First-principles data

[DFT-r2SCAN] BeO (P63mc), cleavage on the (0001) plane, wurtzite structure, cut between atomic planes 1.65 Å apart, with Be outermost on one side and O on the other (remark: not checked against measurements): peak tensile stress in unrelaxed cleavage = 57.9 GPa, critical opening δ_c at peak cohesive stress = 0.6 Å
[LAK with a full core hole on r²SCAN geometries] amorphous In-Ga-Zn oxide (In:Ga:Zn = 4:2:3), O atom (neighbours Zn at 1.92 Å (which has 3 O), Ga at 2.10 Å (5 O), In at 2.10 Å (5 O), In at 2.58 Å (6 O); 3.3 Å from the defect) at an O vacancy (charge 0; the missing O was bonded to 1 In, 1 Ga and 1 Zn; nearest metals Ga at 1.5 Å, In at 1.7 Å, Zn at 2.3 Å, In at 3.2 Å and Zn at 3.4 Å) (remark: such values missed their lab check; a learned potential made the glass): defect-induced shift of the same atom's O K-edge onset = 0.03 eV, O K-edge absorption centroid shift relative to the same atom without the defect = -0.34 eV
[rev-vdW-DF2] α-cristobalite SiO2(101) with 4.9 single silanols per nm², band of the umbrella of CH3 bonded to Si (3 modes per cell) at the reacting site before the step O-SiMe3* + Sn(NMe2)4 → O-Sn(NMe2)3* + SiMe3(NMe2) (earlier: SiMe3(NMe2) binds at O-H and loses NMe2 as HNMe2), 1.6 nm² cell (remark: not checked against measurements): I_IR per cell (E ⊥ surface) = 16 km/mol
[r²SCAN+rVV10] layered hexagonal phase of Al0.75Sc0.25N containing calcium at 4.17% and hafnium at 4.17% of the cation sites, constrained to stay flat, fully relaxed, single Al32Sc12Hf2Ca2N48 SQS: mean Bader net atomic charge on aluminum = 2.51 e, mean Bader net atomic charge on hafnium = 2.35 e, mean Bader net atomic charge on scandium = 1.88 e, mean Bader net atomic charge on calcium = 1.39 e, mean Bader net atomic charge on nitrogen = -2.30 e
[ωB97M-V/C-PCM//B3LYP-D4] the aqueous cleavage of the Si-O bond of Si(CH3)(OH)2-OSiH3 (a cluster model of a low-k organosilicate) by HF2⁻, 4 further explicit waters, etchant at 1 mol/L, associative path (remark: this method missed its lab check): Gibbs free energy of the reactant complex relative to the separated reactants at 25 °C = 10.6 kJ/mol, relative Gibbs energy of TS1 (Si-F formation, 25 °C, separated reactants taken as zero) = 55.8 kJ/mol, ΔG_IM relative to the sum of the isolated reactants (adduct intermediate, T = 25 °C) = 45.5 kJ/mol, ΔG_TS2 (Si-O breaking + H transfer, T = 25 °C, relative to the free reactants) = 57.0 kJ/mol, Gibbs free energy of the product complex relative to the separated reactants at 25 °C = 19.1 kJ/mol
[rev-vdW-DF2] Si2H6* → SiH3SiH2* + H* step on Si-terminated t-MoSi2(112) at a PF3 precoverage of 4.0 nm⁻², 1.24 nm² of surface per periodic cell (remark: this method missed its lab check on clean surfaces' barriers; the surface itself rearranges; the layer rearranges into a lower form than its reference; an adsorbed state may be short-lived; the layer has a lower arrangement that the search missed; counts from the reactant's rearranged layer; the top may be too high, as its layer is in a higher form than the reactant's; the search may have missed a lower arrangement of the layer): E_a from the adsorbed reactant = 0.50 eV
[binary-encounter-Bethe (BEB) theory on G0W0 levels//ωB97X-D3(BJ)] gaseous C2F5I, name: pentafluoroiodoethane (remark: this method missed its lab check): peak total electron-impact ionisation cross-section = 13.1 Å²
[DFT-r2SCAN] a-InGaZnO4 at a low density of 5.53 g/cm³, H atom (neighbours In at 1.80 Å (which has 4 O), In at 2.04 Å (3 O); nearest O at 2.82 and 2.86 Å) at an O vacancy holding one H (charge 0; as H on metal; the missing O was bonded to 4 In; nearest metals In at 2.2 Å, In at 2.3 Å, In at 2.6 Å, In at 2.7 Å and Ga at 3.6 Å) (remark: not checked against measurements; a learned potential made the glass; this form is never the stable one in HSE06): A_iso(¹H) = 24.9 MHz, ¹H hyperfine interaction along the principal axis of weakest coupling = 20.6 MHz, principal ¹H hyperfine coupling constant of intermediate magnitude = 21.9 MHz, principal ¹H hyperfine coupling constant of greatest magnitude = 32.3 MHz
[r²SCAN on HSE06 geometries] m-O2Zr, Te replacing O (Te_O), charge -1, spin 1/2, on the O site with 3 Zr at a mean 2.09 Å, about C1 symmetry, nucleus: Zr with 7 O at 2.04 to 2.30 Å, 3.07 Å from the atom with the most spin: atomic spin population (Voronoi partitioning) = 0.174 electrons
[r²SCAN+rVV10] vitreous GeO2, one H2 molecule, at one cell's bottleneck, in a ring of 9 Ge and 9 O atoms, centred 2 Å from the nearest atom of the undisturbed glass, closest contact H to O 2.09 Å (remark: a learned potential made the glass): jump distance = 3.6 Å, maximum net host-atom displacement Δr_max for the jump = 0.3 Å, single-hop migration barrier from the shallower site (coarser settings) = 0.24 eV, single-jump E_a from the more stable side (coarser settings) = 0.45 eV
[rev-vdW-DF2] pristine Al(111), ordered monolayer of the thiol C10H5F17S (R-SH → RS* + ½ H2, R = 1H,1H,2H,2H-perfluorodecyl) (remark: not checked against measurements; a thicker slab binds a little more weakly; a small difference, which magnifies errors): differential reaction energy per molecule from 2.42 to 2.90 molecules/nm² (negative = favorable) = -1.3 eV, differential reaction energy per molecule from 2.90 to 3.63 molecules/nm² (negative = favorable) = -2.0 eV
[PBE0-D3(BJ) on r²SCAN+rVV10 geometries] vitreous MgAl2O4, one Ar atom, most stable location in one simulation box, center-to-nearest-atom distance in undisturbed glass: 2.36 Å, shortest contact: Ar···Mg 2.55 Å (remark: not checked against measurements; a learned potential made the glass; bonds of the glass change): solution energy (relative to the free gas, negative if bound) = 0.75 eV
[transition-state theory with Eckart tunneling on PW6B95-D3(BJ)//ωB97X-D3(BJ)] the gas-phase oxidative addition Ir(C2H4)Cp + CH4 → IrH(C2H4)(CH3)Cp (remark: the same calculation in ωB97M-V missed its lab check on rates; overstated, as the saddle lies below the reactants; may be far slower at low pressure): common logarithm of the high-pressure limiting rate coefficient in cm³ molecule⁻¹ s⁻¹ at 100 °C = -11.2, common logarithm of the high-pressure limiting rate coefficient in cm³ molecule⁻¹ s⁻¹ at 200 °C = -11.6, common logarithm of the high-pressure limiting rate coefficient in cm³ molecule⁻¹ s⁻¹ at 300 °C = -11.8, common logarithm of the high-pressure limiting rate coefficient in cm³ molecule⁻¹ s⁻¹ at 400 °C = -12.0
[DFT-r2SCAN] cubic O3Y2, Zr–Si complex (Zr_Y–Si_Y), charge -2, C1 symmetry, local vibrational mode: the only one found about its light atoms, mainly a stretch of O-Si (remark: its lab check passed, but had no case like this): harmonic wavenumber = 673 cm^-1, ω_harm (defect ²⁸Si → ³⁰Si) = 669 cm^-1, harmonic vibrational frequency with ¹⁸O substituted for ¹⁶O at an O site 1.77 Å from the defect Si atom = 653 cm^-1
[DFT (LDA)] Cd-alloyed CaTiO3 perovskite with 1 Cd on the Ca sublattice per 8 formula units, no residual stress, S.G. Pm, a ≤ b ≤ c in the pseudocubic frame (remark: not checked against measurements; the perovskite cell's tilts and polarity may come from its cation order): average inter-octahedral bond angle at the shared anions = 152.2 deg, maximum angular distortion of the unit cell from 90° = 1.2 deg
[DFT-r2SCAN] hexagonal CSi (P63mc), Li interstitial at the Si-core 30° basal Shockley partial dislocation, 4H polytype, Burgers vector 1/3⟨1-100⟩, line along ⟨11-20⟩, glide plane (0001), core structure: glide set, with its core atoms paired along the line, one defect per 12.3 Å of line: distance between lithium and its closest atom in the bulk, charge +1 = 1.89 Å, Lowdin charge of Li, bulk defect in charge state +1 = 0.79 e